Calculated properties

compound & system & method & remark & newly formed W-N bond length in the product [angstrom] \\
\hline
amorphous Si$_{3}$N$_{4}$ surface with 4.3 NH$_{2}$ nm⁻² and 4.3 NH nm⁻² & reaction N-H* + WF6 → N-WF5* + HF, 1.16 nm² cell & r²SCAN+rVV10 & its edge-sharing tetrahedra may be unusually reactive; one patch of a glass that a learned potential made; the slab has a lower form & 1.90 \\